Calculated properties

Ni3CoGeSi3 (Pm), +6.75% shear strain between [100] and [010] / WC / density of states within about 0.2 eV of the Fermi level 0.280 states/eV per atom